{"formula": "a-Ga-Zn-O (cation ratio Ga:Zn = 5:1)", "case": "Zn atom (bonded to 4 O; 3.07 Å from the defect) at interstitial H (charge +1; as a hydroxyl; nearest metals Ga at 2.3 Å, Ga at 2.5 Å, Zn at 2.6 Å, Ga at 2.6 Å and Zn at 3.1 Å)", "xc": "LAK on r²SCAN geometries", "remark": "such values missed their lab check; a learned potential made the glass", "C_Q (e²qQ/h) of ⁶⁷Zn [MHz]": -11.8}
{"formula": "amorphous oxide with a metal composition of In:Ga:Zn = 2:1:3", "case": "Zn atom (bonded to 4 O; 2.34 Å from the defect) at interstitial H (charge +1; as a hydroxyl; nearest metals Zn at 2.3 Å, Ga at 2.5 Å, Ga at 2.6 Å, In at 2.6 Å and In at 2.9 Å)", "xc": "HSE06 on r²SCAN geometries", "remark": "such values missed their lab check; a learned potential made the glass", "C_Q (e²qQ/h) of ⁶⁷Zn [MHz]": 21.8}
{"formula": "a-Ga-Zn-O (cation ratio Ga:Zn = 1:2)", "case": "Zn atom (bonded to 4 O; 4.00 Å from the defect) at an O vacancy holding two H (charge 0; as two H on metals; the missing O was bonded to 2 Ga and 1 Zn; nearest metals Zn at 1.7 Å, Ga at 2.3 Å, Ga at 2.3 Å, Zn at 3.4 Å and Ga at 3.4 Å)", "xc": "DFT-r2SCAN", "remark": "such values missed their lab check; a learned potential made the glass", "C_Q (e²qQ/h) of ⁶⁷Zn [MHz]": 30.9, "electric-field-gradient (EFG) asymmetry η": 0.54}
{"formula": "a-In-Zn-O (cation ratio In:Zn = 5:1)", "case": "Zn atom (bonded to 5 O; 3.54 Å from the defect) at interstitial H (charge -1; as H on metal; nearest metals In at 1.9 Å, In at 1.9 Å, In at 3.2 Å, In at 3.2 Å and In at 3.5 Å)", "xc": "HSE06 on r²SCAN geometries", "remark": "such values missed their lab check; a learned potential made the glass; usually not the lowest form at this charge; includes a lasting rearrangement of the glass", "C_Q (e²qQ/h) of ⁶⁷Zn [MHz]": -25.5}
{"formula": "amorphous oxide with a metal composition of In:Ga:Zn = 1:3:6", "case": "Zn atom (bonded to 4 O; 2.65 Å from the defect) at interstitial H (charge +1; as a hydroxyl; nearest metals Zn at 2.3 Å, Zn at 2.4 Å, Zn at 2.5 Å, Zn at 2.6 Å and In at 2.8 Å)", "xc": "DFT-r2SCAN", "remark": "such values missed their lab check; a learned potential made the glass; includes a lasting rearrangement of the glass", "C_Q (e²qQ/h) of ⁶⁷Zn [MHz]": 18.5, "electric-field-gradient (EFG) asymmetry η": 0.61}
{"formula": "amorphous Ga-Zn oxide (Ga:Zn = 1:1)", "case": "Zn atom (bonded to 4 O; 3.85 Å from the defect) at an O vacancy holding two H (charge 0; as two H on metals; the missing O was bonded to 2 Ga and 1 Zn; nearest metals Ga at 1.8 Å, Ga at 2.1 Å, Zn at 2.1 Å, Ga at 3.5 Å and Zn at 3.7 Å)", "xc": "LAK on r²SCAN geometries", "remark": "such values missed their lab check; a learned potential made the glass", "C_Q (e²qQ/h) of ⁶⁷Zn [MHz]": 22.0}
{"formula": "a-In-Zn-O (cation ratio In:Zn = 1:3)", "case": "Zn atom (with a share of the trapped electrons; neighbours O at 2.01, 2.02 and 2.05 Å; nearest metal In at 2.70 Å; 1.18 Å from the defect) at an O vacancy (charge 0; the missing O was bonded to 2 In and 1 Zn; nearest metals Zn at 1.2 Å, In at 1.9 Å, In at 2.1 Å, Zn at 3.2 Å and Zn at 3.4 Å)", "xc": "HSE06 on r²SCAN geometries", "remark": "such values missed their lab check; a learned potential made the glass", "C_Q (e²qQ/h) of ⁶⁷Zn [MHz]": -15.5, "electric-field-gradient (EFG) asymmetry η": 0.33}
{"formula": "a-In-Zn-O (cation ratio In:Zn = 1:5)", "case": "Zn atom (bonded to 4 O; 3.73 Å from the defect) at an O vacancy holding one H (charge -1; as H on metal; the missing O was bonded to 1 In and 3 Zn; nearest metals Zn at 1.8 Å, Zn at 2.0 Å, Zn at 2.2 Å, In at 2.7 Å and Zn at 3.0 Å)", "xc": "DFT-r2SCAN", "remark": "such values missed their lab check; a learned potential made the glass; it may ionize in a larger cell; metals trap two of the electrons, and in HSE06 such forms are almost never as stable as charge +1; includes a lasting rearrangement of the glass", "C_Q (e²qQ/h) of ⁶⁷Zn [MHz]": -24.0, "electric-field-gradient (EFG) asymmetry η": 0.19}
{"formula": "a-Ga-Zn-O (cation ratio Ga:Zn = 1:5)", "case": "Zn atom (bonded to 4 O at 1.93 to 2.12 Å) (the higher in coupling of 2 such), undefected host, quenched structure no. 5", "xc": "HSE06 on r²SCAN geometries", "remark": "such values missed their lab check; a learned potential made the glass", "C_Q (e²qQ/h) of ⁶⁷Zn [MHz]": 27.9}
{"formula": "amorphous oxide with a metal composition of In:Ga:Zn = 1:1:2", "case": "Zn atom (bonded to 4 O; 3.29 Å from the defect) at interstitial H (charge -1; as a hydroxyl; nearest metals Zn at 2.4 Å, Zn at 2.5 Å, Zn at 2.6 Å, Zn at 2.7 Å and In at 2.8 Å)", "xc": "LAK on r²SCAN geometries", "remark": "such values missed their lab check; a learned potential made the glass; it may ionize in a larger cell; metals trap two of the electrons, and in HSE06 such forms are almost never as stable as charge +1", "C_Q (e²qQ/h) of ⁶⁷Zn [MHz]": -20.7}
{"formula": "InGaZnO4 (amorphous, quench rate = 270 K/ps)", "case": "Zn atom (bonded to 4 O; 2.66 Å from the defect) at an O vacancy with one H 2.7 Å away (charge -1; as H on metal; the missing O was bonded to 1 In, 1 Ga and 1 Zn; the metals nearest to the vacant site are In at 1.3 Å, Ga at 1.6 Å, Zn at 2.7 Å, In at 3.1 Å and Ga at 3.4 Å)", "xc": "HSE06 on r²SCAN geometries", "remark": "such values missed their lab check; a learned potential made the glass; metals trap two of the electrons, and in HSE06 such forms are almost never as stable as charge +1", "C_Q (e²qQ/h) of ⁶⁷Zn [MHz]": -22.3}
{"formula": "amorphous oxide with a metal composition of In:Ga:Zn = 5:1:6", "case": "Zn atom (bonded to 4 O; 3.15 Å from the defect) at an O vacancy holding one H (charge -1; as H on metal; the missing O was bonded to 3 In and 1 Zn; nearest metals Zn at 1.7 Å, In at 1.9 Å, In at 2.7 Å, Zn at 3.1 Å and In at 3.2 Å)", "xc": "LAK on r²SCAN geometries", "remark": "such values missed their lab check; a learned potential made the glass; metals trap two of the electrons, and in HSE06 such forms are almost never as stable as charge +1", "C_Q (e²qQ/h) of ⁶⁷Zn [MHz]": -16.3}
{"formula": "a-In-Zn-O (cation ratio In:Zn = 1:2)", "case": "Zn atom (bonded to 4 O at 1.95 to 2.02 Å) (the lower in coupling of 2 such), undefected host, quenched structure no. 7", "xc": "DFT-r2SCAN", "remark": "such values missed their lab check; a learned potential made the glass", "C_Q (e²qQ/h) of ⁶⁷Zn [MHz]": -11.9, "electric-field-gradient (EFG) asymmetry η": 0.28}
{"formula": "a-In-Zn-O (cation ratio In:Zn = 2:1)", "case": "Zn atom (bonded to 4 O and 1 H; to 5 O without the defect; 2.21 Å from the defect) at an O vacancy holding two H (charge +2; as one H on metal and a hydroxyl; the missing O was bonded to 2 In and 2 Zn; nearest metals Zn at 2.2 Å, In at 2.2 Å, Zn at 2.3 Å, In at 2.6 Å and In at 2.9 Å)", "xc": "LAK on r²SCAN geometries", "remark": "such values missed their lab check; a learned potential made the glass; includes a lasting rearrangement of the glass", "C_Q (e²qQ/h) of ⁶⁷Zn [MHz]": 18.2}
{"formula": "amorphous oxide with a metal composition of In:Ga:Zn = 2:1:2", "case": "Zn atom (with a share of the trapped electrons; neighbours O at 1.95, 2.00 and 2.24 Å; nearest metal In at 2.56 Å; 4.37 Å from the defect) at interstitial H (charge -1; as a hydroxyl; nearest metals Zn at 2.4 Å, Zn at 2.5 Å, In at 2.7 Å, In at 2.9 Å and In at 3.0 Å)", "xc": "HSE06 on r²SCAN geometries", "remark": "such values missed their lab check; a learned potential made the glass; it may ionize in a larger cell; metals trap two of the electrons, and in HSE06 such forms are almost never as stable as charge +1; includes a lasting rearrangement of the glass", "C_Q (e²qQ/h) of ⁶⁷Zn [MHz]": 21.8, "electric-field-gradient (EFG) asymmetry η": 0.14}
{"formula": "amorphous In-Zn oxide (In:Zn = 1:1)", "case": "Zn atom (with a share of the trapped electrons; neighbours O at 1.92 and 2.06 Å; nearest metal Zn at 2.54 Å; 2.66 Å from the defect) at an O vacancy holding one H (charge -1; as H on metal; the missing O was bonded to 1 In and 3 Zn; nearest metals Zn at 2.2 Å, Zn at 2.2 Å, Zn at 2.2 Å, In at 2.3 Å and Zn at 2.7 Å)", "xc": "DFT-r2SCAN", "remark": "such values missed their lab check; a learned potential made the glass; it may ionize in a larger cell; metals trap two of the electrons, and in HSE06 such forms are almost never as stable as charge +1", "C_Q (e²qQ/h) of ⁶⁷Zn [MHz]": 42.0, "electric-field-gradient (EFG) asymmetry η": 0.47}
{"formula": "amorphous oxide with a metal composition of In:Ga:Zn = 1:4:1", "case": "Zn atom (bonded to 4 O; 3.30 Å from the defect) at an O vacancy (charge 0; the missing O was bonded to 1 In and 2 Ga; nearest metals Ga at 1.3 Å, In at 1.9 Å, Ga at 2.0 Å, Zn at 3.3 Å and Ga at 3.4 Å)", "xc": "DFT-r2SCAN", "remark": "such values missed their lab check; a learned potential made the glass", "C_Q (e²qQ/h) of ⁶⁷Zn [MHz]": -25.5, "electric-field-gradient (EFG) asymmetry η": 0.47}
{"formula": "amorphous oxide with a metal composition of In:Ga:Zn = 2:3:1", "case": "Zn atom (bonded to 5 O; 3.23 Å from the defect) at interstitial H (charge -1; as a hydroxyl; nearest metals Zn at 2.3 Å, Zn at 2.4 Å, Ga at 2.5 Å, Ga at 2.6 Å and Zn at 2.7 Å)", "xc": "DFT-r2SCAN", "remark": "such values missed their lab check; a learned potential made the glass; metals trap two of the electrons, and in HSE06 such forms are almost never as stable as charge +1", "C_Q (e²qQ/h) of ⁶⁷Zn [MHz]": -19.9, "electric-field-gradient (EFG) asymmetry η": 0.68}
{"formula": "amorphous oxide with a metal composition of In:Ga:Zn = 1:1:4", "case": "Zn atom (bonded to 4 O; 3.72 Å from the defect) at interstitial H (charge -1; as a hydroxyl; nearest metals Zn at 2.3 Å, Zn at 2.7 Å, Zn at 2.7 Å, Ga at 2.8 Å and In at 2.8 Å)", "xc": "LAK on r²SCAN geometries", "remark": "such values missed their lab check; a learned potential made the glass; metals trap two of the electrons, and in HSE06 such forms are almost never as stable as charge +1; includes a lasting rearrangement of the glass", "C_Q (e²qQ/h) of ⁶⁷Zn [MHz]": -23.8}